{"compound": "bare Ru(0001)", "system": "intact adsorbed EtOH, coverage 0.99 per nm²", "method": "r²SCAN on r²SCAN+rVV10 geometries", "Φ_(surface+adsorbate) [eV]": 4.14}
{"compound": "Nd-doped, O-deficient anatase TiO₂ (2 Nd_Ti + 1 V_O in 12 f.u.)", "system": "most stable configuration found, fully relaxed cell, P1 symmetry", "method": "r²SCAN+rVV10", "remark": "not checked against measurements; the anatase cell is partly reconstructed", "lattice constant along the shortest axis [Å]": 3.534, "intermediate lattice parameter [Å]": 3.648, "maximum lattice parameter [Å]": 11.217, "Vf.u. [Å3]": 35.86, "maximum atomic displacement from ideal positions [Å]": 1.39}